First-principles data

| Compound | Space group | Functional | Estimated photon energy of 5d → 4f emission from trivalent cerium [eV] |
|---|---|---|---|
| Y₂Si₄CN₆ | #14 | an estimate of Ce³⁺'s light (r2SCAN+U ΔSCF and a learned potential's force constants, scaled to measurement) | 2.22 |